First-principles data

PBEsol gives the (11-20) surface of Rb2MnHgCl6 (rubidium manganese mercury chloride) [R-3] (10.9 Å film) (remark: not the ground state) a magnetic moment of 0.50 μB per atom.
BEEF-vdW gives BaLaCo2O5 (barium lanthanum cobalt oxide) [P4/mmm] a magnetic moment of 0.61 μB per atom.
PBEsol+D3(BJ) gives the (100) surface of NpAsS [P4/nmm] (9.5 Å film) a magnetic moment of 1.20 μB per atom.
PBEsol predicts that the (100) surface of Rh-Pd compound RhPd3 [I4/mmm] (7.7 Å film) has a magnetic moment of 0.00 μB per atom.